First-principles data

At the hybrid DFT (HSE06) level, YAu5 [F-43m] shows a lowest optical phonon at the zone centre (negative if imaginary) of 17.75 cm⁻¹.
According to LMBJ, BeS [P42/mnm] (+1.5% biaxial strain in the (001) plane) has a calculated band gap of 4.58 eV. Experiment gives unstrained BeS (F-43m) a band gap of 5.5 eV.
According to MACE-MPA-0 (machine-learned potential), Mg3Nb2O8 [C2/m] (uniaxial strain ε = -4.5% along [001]) has an energy relative to the unstrained cell of 11.51 meV/atom and a uniaxial stress, positive in tension of -6.528 GPa.
According to PET-OMat-S (machine-learned potential), Li2YScS4 [P2/m] has a volume of 19.2 Å³/atom.
According to SOGGA11, MgBeGe2As4 [I-4] (remark: without LO-TO splitting) has a top optical phonon of 489 cm-1.
According to HLE16, BaMgGeSe4 [P4/nbm] has a calculated smallest direct gap of 2.483 eV.
According to GFN1-xTB (tight binding), ordered C2Si0.5Ge2.5 [Cm] has a shear modulus (Hill average) of 60.17 GPa, a Young's modulus (Hill average) of 154.9 GPa, a Poisson's ratio (Hill average) of 0.287, a Vickers hardness (empirical estimate) of 9.085 GPa, a longitudinal speed of sound in a polycrystal of 6.314 km/s and a transverse speed of sound in a polycrystal of 3.451 km/s.
At the DFT (r2SCAN) level, BaCa2As2 [P-3m1] shows an energy of formation of -1.42 eV/atom.